Calculated properties

| crystal | system | method | remark | result |
|---|---|---|---|---|
| β-Si3N4(0001) terminated with 6.0 NH2 and 6.0 NH groups per nm² | reaction N-Zr(C5H5)(NH2)2* + NH3 → N-Zr(NH2)3* + CpH (co-reactant's ligand exchange; following N-H* + ZrCp(NMe2)3 → N-Zr(C5H5)(NMe2)2* + HNMe2 and then N-Zr(C5H5)(NMe2)2* + NH3 → N-Zr(C5H5)(NH2)(NMe2)* + HNMe2 and then N-Zr(C5H5)(NH2)(NMe2)* + NH3 → N-Zr(C5H5)(NH2)2* + HNMe2; the grafted Zr is bonded to one NH of the surface), slab area 1.50 nm² per cell | HSE06-D3(BJ)//r2SCAN+rVV10 with a CCSD(T) cluster correction | not checked against measurements | reactant adsorption energy (negative if bound) -0.77 eV; E_rxn (non-interacting reactants to non-interacting products) 1.23 eV; reaction energy ΔE_r before product desorption, referenced to the separated reactants 0.89 eV; desorption energy of the gas-phase product 0.34 eV |
| otherwise clean InN(10-10) | reaction H2O(g) + CH3* → OH* + CH4(g) (exchange with a surface group; the molecule's H atom bonds to the surface group's C atom, and the rest of the molecule stays on the surface) at a surface In atom, a neighbouring N bears H, 1.61 nm² cell | rev-vdW-DF2//r2SCAN+rVV10 | not checked against measurements | adsorption energy before reaction (negative if bound) -0.74 eV; reaction energy with both reactants and products at infinite separation -0.67 eV; energy of the adsorbed products relative to the separated reactants, before desorption -0.87 eV; desorption energy of the gaseous product 0.19 eV |
| H-terminated Ge(111) (one H per surface Ge atom) | etch step (*Ge)SiH3 + HF(g) → *GeH + SiH3F(g) (HF breaking the last Si-Ge back bond), supercell cross-section 1.25 nm² | r2SCAN+rVV10 | not checked against measurements | reactant adsorption energy (negative if bound) -0.18 eV; E_rxn (non-interacting products minus non-interacting reactants) -0.84 eV; reaction energy before product desorption (relative to isolated reactants) -0.94 eV; desorption energy of the gas-phase product 0.10 eV |
| (110) MgF2 surface | ligand transfer F* + Al(CH3)3 → CH3* + AlF(CH3)2, which hands CH3 to a top Mg atom (originally bonded to 5 F; already with 1 CH3 in place of as many F), 1.58 nm^2 surface supercell | HSE06-D3(BJ)//r2SCAN+rVV10 | not checked against measurements | adsorption energy before reaction (negative if bound) -1.42 eV |
| α-cristobalite SiO2(101) with 4.9 single silanols per nm² | reaction O-As(OEt)2* + Sb(SiMe3)3 → O-As(OEt)(Sb(SiMe3)2)* + SiMe3(OEt) (ligand swap with a co-reactant; following O-H* + As(OEt)3 → O-As(OEt)2* + EtOH; the grafted As is bonded to one O of the surface), 1.63 nm² cell | rev-vdW-DF2//r2SCAN+rVV10 | not checked against measurements | adsorption energy before reaction (negative if bound) -0.80 eV; reaction energy with both reactants and products at infinite separation -0.76 eV; ΔE_rxn from the separated reactants to the separated products, at the most favourable site found -0.86 eV; energy of the adsorbed products relative to the separated reactants, before desorption -1.15 eV; desorption energy of the gaseous product 0.39 eV |
| amorphous-state ZrF4 | ligand transfer F* + TiCl4 → Cl* + TiFCl3, which hands Cl to a top Zr atom (originally bonded to 6 F), 1.39 nm^2 surface supercell | rev-vdW-DF2//r2SCAN+rVV10 | not checked against measurements; one site of one small amorphous model | adsorption energy before reaction (negative if bound) -0.32 eV; energy of the separated products relative to the separated reactants 0.07 eV; ΔE from separated reactants to adsorbed products, prior to desorption -0.30 eV; product desorption energy 0.37 eV |
| Si0.5Ge0.5(100)-(2×1), with one F on each dimer atom | etch step F2(g) → 2 F (together on a further Si), with the surface's Ge-Si and Si-F parted, and Ge-F formed (the first reaction of F2 near the Ge-Si back bond of (*Si)GeF3; once the site has reacted with 2 F2), near the site: one Si atom starts bonded to Si at 2.35, Si at 2.37, Si at 2.37, Ge at 2.38 Å, 1.22 nm² cell | ωB97M-V//r2SCAN+rVV10 | not checked against measurements; one random arrangement of the alloy | adsorption energy before reaction (negative if bound) -0.13 eV; ΔE from the separated reactants to the product -7.00 eV |
| fluorinated wurtzite ZnO(10-10) with 11.9 F/nm² | ligand transfer F* + SiI(CH3)3 → I* + SiF(CH3)3, which hands I to a top Zn atom (originally bonded to 4 F and 1 O), 1.34 nm^2 surface supercell | RPBE//r2SCAN+rVV10 | not checked against measurements; the surface is metastable, as it has a lower form | adsorption energy before reaction (negative if bound) 0.78 eV; energy of the separated products relative to the separated reactants -1.06 eV; ΔE from separated reactants to adsorbed products, prior to desorption -0.71 eV; product desorption energy -0.34 eV |
| adsorbate-free c(4×4)β GaAs(001) | reaction GeH4(g) → GeH3* + H* (dissociative adsorption) at the two atoms of one dimer (bare As and bare As), dimer at the centre of its block, simulation cell of 1.28 nm² | RPBE//r2SCAN+rVV10 | not checked against measurements | adsorption energy before reaction (negative if bound) 0.18 eV |
| dimerized Si(100)-(2×1) with one terminal Si-H bond per dimer atom | etch step (*Si)2(*SiH)SiH + HCl(g) → (*Si)2SiHCl + *SiH2 (HCl breaking the Si-Si dimer bond; doped with P; P in place of a subsurface Si, two bonds from the site), supercell cross-section 1.18 nm² | r2SCAN+rVV10 | not checked against measurements; a state is metallic, and so sensitive to the k-mesh | reactant adsorption energy (negative if bound) -0.19 eV |
| hydroxylated hexagonal-phase La2O3 (0001) (OH coverage = 10.0 nm⁻²) | reaction O-H* + SiH3(NiPr2) → O-SiH3* + HNiPr2 (first ligand exchange), periodic surface cell, 1.20 nm² | r2SCAN+rVV10 | not checked against measurements | adsorption energy before reaction (negative if bound) -0.88 eV; reaction energy with both reactants and products at infinite separation -1.13 eV; energy of the adsorbed products relative to the separated reactants, before desorption -1.55 eV; desorption energy of the gaseous product 0.41 eV |
| 2×2 Ga adatom structure of clean GaN(000-1) | reaction AsH3(g) → AsH2* + H* (dissociative adsorption; AsH2 goes to the Ga adatom and H to the N rest atom) at an adatom and the nearest rest atom (bare Ga and bare N), periodic surface cell, 1.05 nm² | RPBE//r2SCAN+rVV10 | not checked against measurements | adsorption energy before reaction (negative if bound) -0.29 eV; ΔE_rxn from the separated reactants to the product -2.94 eV |